gaseous Mg(OH)(OiPr), name: hydroxo(isopropoxo)magnesium by ωB97M-V//ωB97X-D3(BJ) → O 2p share of the orbital emptied by vertical ionization 68 %, H 1s share of the orbital emptied by vertical ionization 15 %, C 2p share of the orbital emptied by vertical ionization 13 %, root-mean-square radius of the orbital emptied by vertical ionization 1.4 Å
gas-phase reaction SbPhCl2 → SbCl2 + Ph by ωB97M(2)//PBE0-D3(BJ) (remark: not checked against measurements) → bond dissociation enthalpy at 298 K 294.7 kJ/mol
gas-phase reaction CH3N(CH3)CH2CH2NCH2 → CH3N(CH3)CHCH2 + CH2NH by r2SCAN+rVV10//PBE0-D3(BJ) (remark: not checked against measurements) → reaction enthalpy at 298 K 55.9 kJ/mol
Ag–Hg pair (neutral atoms, isolated), lowest electronic state found, head-on collision, by centre-of-mass energy by scalar-relativistic ωB97M-V (remark: not checked against measurements) → distance of closest approach (at 1 eV) 2.234 Å, distance of closest approach (at 3 eV) 2.053 Å, distance of closest approach (at 10 eV) 1.808 Å, distance of closest approach (at 30 eV) 1.560 Å, distance of closest approach (at 100 eV) 1.271 Å, distance of closest approach (at 300 eV) 1.009 Å
monoclinic HfO<sub>2</sub>, vanadium dopant on a Hf site, net spin 1 μB at charge +2 and 0 μB at charge +1 by HISS (remark: the same atoms are lower as another defect; such values missed their lab check) → emission width at 0 K (electron capture at charge +2) 0.56 eV
amorphous Si<sub>3</sub>N<sub>4</sub> functionalized with NH<sub>2</sub> (4.3/nm²) and NH (4.3/nm²), etch step (*N)3Si(NH2) + H2O(g) → (*N)2Si(NH2)(OH) + *NH (H2O breaking the Si-N back bond), at the Si that starts bonded to N at 1.73, N at 1.73, N at 1.79 and N at 1.79 Å, whose 1.79 Å bond breaks, 1.16 nm² cell by rev-vdW-DF2//r2SCAN+rVV10 (remark: not checked against measurements; its edge-sharing tetrahedra may be unusually reactive; one patch of a glass that a learned potential made; one site of one small amorphous model; the surface is metastable, as it has a lower form) → reaction energy (from the separated reactants to the product) -1.35 eV
a C dangling bond (backed by three Si) with added H near the interface of SiO2 on the polar faces of 4H-SiC (model 3), 0.9 Å into the 4H-SiC from interface 2, the C face, (000-1), of 4H-SiC against SiO2 by r²SCAN (remark: one site in one model; a lower structure may be missing; the same calculation in HSE06 missed its lab check) → binding energy (positive if bound) relative to interstitial H 5.0 Å into the 4H-SiC (Fermi level at the VBM of 4H-SiC) 2.87 eV, binding energy (positive if bound) relative to interstitial H 5.0 Å into the 4H-SiC (Fermi level at mid-gap of 4H-SiC) 4.17 eV, binding energy (positive if bound) relative to interstitial H 5.0 Å into the 4H-SiC (Fermi level at the CBM of 4H-SiC) 1.96 eV
Cu (Fm-3m, No. 225), Mo-S pair (Mo on Cu's site and S on Cu's site), 108-site supercell by RPBE on rescaled r2SCAN geometries (remark: not checked against measurements; the interaction reaches far, so further shells and periodic images may matter; only an order of magnitude, with no vibrational entropy) → log10 of the equilibrium pairing constant (the pairs' concentration over the product of the lone atoms', all per host atom, in dilute solution at 100 °C) 5.6, log10 of the equilibrium pairing constant (the pairs' concentration over the product of the lone atoms', all per host atom, in dilute solution at 400 °C) 3.6
AlN (wurtzite), Ca content 8.33% and Si content 8.33% of cation sites, (0001) film at +3% biaxial strain, one quasi-random Al40Ca4Si4N48 cell, uniform polarization reversal through the layered hexagonal structure by PBEsol (remark: not checked against measurements) → switching barrier 212.4 meV per formula unit, energy of the reversed state relative to the start, with the dopants left in place 3.0 meV per formula unit, spontaneous polarization (half the charge switched along c) 117.0 μC/cm²
homogeneous gas-phase protolytic reaction between SiH<sub>2</sub>Cl<sub>2</sub> and H<sub>2</sub>O<sub>2</sub> producing SiHCl<sub>2</sub>OOH and H<sub>2</sub> by r2SCAN-D4//ωB97X-D3(BJ) (remark: the same calculation in ωB97M-V missed its lab check on activation energies) → activation enthalpy at 298 K (from separated reactants, singlet path) 105.5 kJ/mol
amorphous In-Ga-Zn oxide (In:Ga:Zn = 3:1:2), In atom (bonded to 4 O at 2.04 to 2.14 Å), defect-free, quenched sample 5 by r²SCAN (remark: such values missed their lab check, which had only other elements; a learned potential made the glass; the sign means little, as η is near 1) → quadrupole coupling C_Q of ¹¹⁵In 286 MHz, field-gradient asymmetry η 0.98
Ta<sub>2</sub>B (I4/mcm, No. 140), r2SCAN structure by r2SCAN + Boltzmann transport with a constant mean free path (remark: this method missed its lab check; the lattice has imaginary phonons at 295 K in one or more functionals; so anisotropic that a polycrystal's value can lie far from the mean) → ordinary weak-field Hall coefficient at 295 K (negative if electron-like) (field along a) -1.44 ×10⁻¹⁰ m³/C, ordinary weak-field Hall coefficient at 295 K (negative if electron-like) (field along c) 0.401 ×10⁻¹⁰ m³/C, ordinary weak-field Hall coefficient at 295 K (negative if electron-like) (averaged over directions) -0.823 ×10⁻¹⁰ m³/C
diamond cubic Si (Fd-3m), interstitial C next to interstitial N, charge -1, Cs symmetry, local vibrational mode: the 3rd highest of 6 by r²SCAN → isotope shift of the harmonic wavenumber (¹³C in place of ¹²C at the defect's C) -21.7 cm-1, isotope shift of the harmonic wavenumber (³⁰Si in place of ²⁸Si at a Si 1.77 Å from the defect's N) -5.0 cm-1
surface reaction SiIN(C(CH<sub>3</sub>)(NCH<sub>3</sub>))(CH<sub>3</sub>)(ads) → SiN(C(CH<sub>3</sub>)(NCH<sub>3</sub>))(CH<sub>3</sub>)(ads) + I(ads) on CoSi(100) (Co/Si termination) by rev-vdW-DF2 (remark: this method missed its lab check; an adsorbate has partly split; close to its periodic image, so may depend on the cell's size; the top lies below the separated reactants or products) → activation barrier from the adsorbed reactant 0.08 eV
NiSi (Pnma, No. 62), vacancy-mediated migration of Cu, on Ni's site, paired with a vacancy of Ni, axes b < a < c by optB86b-vdW on r2SCAN geometries (remark: the same calculation in r2SCAN missed its lab check) → activation energy of diffusion at a fixed vacancy concentration 2.22 eV
complex of one oxygen vacancy and 2 hydrogen atoms near the a-Al<sub>2</sub>O<sub>3</sub>/a-InGaZn<sub>4</sub>O<sub>7</sub> interface, 0.2 Å into the amorphous InGaZn4O7 from interface 2 by HSE06 (remark: one site in one model) → net spin moment (charge state +1) 1 μB, largest Hirshfeld spin of one atom, on In (charge state +1) 0.33 μB
gaseous BiO, name: bismuth monoxide by PBE0-D3(BJ)//ωB97X-D3(BJ) (remark: not checked against measurements) → vertical ionization energy 8.27 eV, adiabatic ionization energy 8.27 eV, vertical electron affinity 1.22 eV, adiabatic electron affinity 1.34 eV, anion vertical detachment energy 1.36 eV
decomposition of surface-bound Ni(CH<sub>2</sub>CHCH<sub>2</sub>) to Ni* and CH<sub>2</sub>CHCH<sub>2</sub>* on Si-terminated NiSi<sub>2</sub> (111) by harmonic transition-state theory on r2SCAN+rVV10//rev-vdW-DF2 (remark: the same calculation in rev-vdW-DF2 missed its lab check on barriers; the saddle is mainly another motion than the bond's breaking) → log10 of the forward rate constant in s⁻¹ (200 °C) 2.3, log10 of the forward rate constant in s⁻¹ (300 °C) 4.1, log10 of the forward rate constant in s⁻¹ (400 °C) 5.4, log10 of the backward rate constant in s⁻¹ (300 °C, per site at unit coverages) 7.7
the gas-phase reaction MoCl5 + SiH3NHSiH3 → Mo(N(SiH3)2)Cl4 + HCl, second reactant: a molecular model of an imide bridge; surface modeled: silicon nitride by transition-state theory with Eckart tunneling on PW6B95-D3(BJ)//ωB97X-D3(BJ) (ωB97X-V for some structures) (remark: not checked against measurements) → log10 of the rate constant in cm³ molecule⁻¹ s⁻¹ (100 °C, high-pressure limit) -20.4, log10 of the rate constant in cm³ molecule⁻¹ s⁻¹ (200 °C, high-pressure limit) -19.5, log10 of the rate constant in cm³ molecule⁻¹ s⁻¹ (300 °C, high-pressure limit) -18.8, log10 of the rate constant in cm³ molecule⁻¹ s⁻¹ (400 °C, high-pressure limit) -18.3
TaN(001)/a-HfO<sub>2</sub>/TaN(001) MIM structure, O atom (bonded to 3 Hf at 1.99 to 2.52 Å; 4.1 Å into the amorphous HfO2 from the electrode's outer plane) in a stack by LAK ΔSCF on r2SCAN geometries (remark: atoms' shifts narrowly missed their lab check; one small model of the interface; the shift's zero is unsure by a few tenths of an eV) → core-level O 1s binding-energy shift (relative to the mean line 3 to 5.5 Å from the metal in the amorphous HfO2) -0.26 eV
surface reaction Ru(CH<sub>3</sub>C(CH<sub>2</sub>)C(CH<sub>2</sub>)CH<sub>2</sub>)(CO)<sub>3</sub>(ads) → Ru(CO)<sub>3</sub>(ads) + CH<sub>3</sub>C(CH<sub>2</sub>)C(CH<sub>2</sub>)CH<sub>2</sub>(ads) on Al-terminated RuAl(100) by harmonic transition-state theory on optB88-vdW//rev-vdW-DF2 (remark: the same calculation in rev-vdW-DF2 missed its lab check on barriers) → log10 of the forward rate constant in s⁻¹ (200 °C) 12.6, log10 of the forward rate constant in s⁻¹ (300 °C) 12.7, log10 of the forward rate constant in s⁻¹ (400 °C) 12.7, log10 of the backward rate constant in s⁻¹ (300 °C, per site at unit coverages) -0.2
Ga<sub>2</sub>O<sub>3</sub> in the amorphous phase, O atom (bonded to 3 Ga; 3.66 Å from the defect) at an O vacancy (charge 0; the missing O was bonded to 3 Ga; nearest metals Ga at 1.6 Å, Ga at 1.6 Å, Ga at 3.0 Å, Ga at 3.1 Å and Ga at 3.8 Å) by r²SCAN (remark: not checked against measurements; a learned potential made the glass; with the core hole its sign may differ) → initial-state O 1s binding-energy shift (relative to its element's mean in the defect-free film) -0.72 eV, initial-state O 1s binding-energy shift (relative to the same atom without the defect) -0.20 eV
beta-Nb<sub>2</sub>N by optB88-vdW//rev-vdW-DF2 (remark: not checked against measurements) → harmonic free energy of formation at 200 °C (from solid Nb and N2 gas at 1 bar) -0.852 eV/atom, harmonic free energy of formation at 300 °C (from solid Nb and N2 gas at 1 bar) -0.816 eV/atom, harmonic free energy of formation at 400 °C (from solid Nb and N2 gas at 1 bar) -0.781 eV/atom
HCHO adsorbed on bare CoSi2(111), ending in a Si-Co-Si trilayer, coverage 0.91 per nm², intact by r2SCAN+rVV10 → net Bader charge on the adsorbate -1.34 e, work function change on adsorption -0.41 eV